Task: estimate the r²SCAN result for Ti4RhPd (P4/mmm) (ε_biax = -2% in the (001) plane).
Answer: density of states N(E) averaged over approximately EF ± 0.2 eV 0.595 states/eV per atom, energy relative to the unstrained structure 6.494 meV atom⁻¹ and average in-plane stress (tensile positive) -2.974 GPa

Task: estimate the BEEF-vdW result for ZrPtSn (F-43m) (+1.5% uniaxial strain along [001]) (remark: without LO-TO splitting).
Answer: maximum zone-center phonon frequency (no LO-TO splitting) 180 cm⁻¹

Experimentally, unstrained MgGeP2 (sphalerite, F-43m) has a band gap of 2.0 eV.
Q: What does HISS give for MgGeP2 (I-42d) (+0.8% uniaxial strain along [001])?
A: The calculated direct gap Eg,dir is 2.438 eV.

Q: What does mBEEF give for ordered Ba0.75Ca0.25Te (Cmmm) (+2% biaxial strain parallel to (001), zero out-of-plane strain)?
A: The energy relative to the unstrained structure is 6.738 meV atom⁻¹ and the average in-plane stress (tensile positive) is 1.321 GPa.

Q: What does r2SCAN+D3(BJ) give for gallium oxychloride (Pmmn)?
A: The calculated electronic band gap is 4.55 eV.

In the lab, unstrained Cu2HgSiSe4 (wurtz-stannite, Pmn21) shows a density of 6.248 g/cm³ (300 K, X-ray).
Task: estimate the HSE result for Cu2HgSiSe4 (I-42m) (ε_biax = -1.5% in the (001) plane).
Answer: cell length a 5.665 Å, cell length c 11.24 Å, density 6.186 g/cc, ⟨dNN⟩ 2.373 Å, shortest Se–neighbor distance in the first coordination shell 2.293 Å and longest Se bond length in the first coordination shell 2.660 Å

Q: What does r²SCAN give for titanium carbide (P-6m2)?
A: The lowest q = 0 optical phonon frequency ν_opt (minus sign if imaginary) is 30.77 cm⁻¹.

Q: What does HSE give for ScAl4As5 (I-4)?
A: The calculated electronic band gap is 2.31 eV.

Task: estimate the DFT-LDA result for B2NP (P-4m2) (remark: without LO-TO splitting).
Answer: maximum zone-center phonon frequency (no LO-TO splitting) 1004 cm⁻¹

Task: estimate the GGA-PBEsol result for ordered Cs0.25Rb0.5K0.25H (P4/mmm).
Answer: average electron effective mass 0.51 m₀

Task: estimate the PET-MAD-S 1.6 (machine-learned potential) result for BaRa3Pd2O6 (C2).
Answer: cell volume per atom 18.4 Å³/atom

Task: estimate the r²SCAN result for ScIrAg6 (Fm-3m) (constrained to the ScIrRh6 lattice).
Answer: e-ph coupling constant 0.304 and 300 K electron mean free path 7.693 nm

Q: What does vdW-DF-C09 give for Ti2SSeTe2 (P3m1) (remark: without LO-TO splitting)?
A: The maximum zone-center phonon frequency (no LO-TO splitting) is 342 cm⁻¹.

Q: What does rVV10 give for ZrPt2S5Se (P3m1)?
A: The single-crystal elastic constant C33 is 39.63 GPa, the single-crystal elastic constant C44 is 19.33 GPa and the VRH Poisson's ratio is 0.229.

Q: What does GGA-PBEsol give for P2O2Se (I4/mmm) (remark: without LO-TO splitting)?
A: The maximum zone-center phonon frequency (no LO-TO splitting) is 482 cm⁻¹.

Q: What does HSE give for ordered In0.5Ga0.5As0.25P0.75 (C2)?
A: The average nearest-neighbor distance around P (CN = 4) is 2.467 Å and the average nearest-neighbor distance around As (CN = 4) is 2.535 Å.